Computed values

According to r2SCAN+rVV10, a top Al atom (originally bonded to 3 O) carrying 3 Cl and 1 py (the surface has 3 H on its O atoms; py = pyridine) on bare α-Al2O3(0001) (1.37 nm² cell) (remark: a state may be metastable) has a Bader partial charge on the aluminum atom of 2.51 e, a combined Bader charge of the ligands of -2.51 e, a distance the Al atom is displaced outwards of 2.14 Å, a d_min(Al–surface) of 1.77 Å and a no. of Al-surface bonds left of 1.
At the LAK level, Al on Ta's site in a stack of monoclinic HfO2(001) between TaN(001) electrodes (in the electrode's outer plane at interface 1, at a site bonded to 4 N + 1 O, 7.5×10¹³ per cm²) (remark: one site in one model; unstable Bader basins) shows a QTAIM atomic charge of Al of 2.49 e.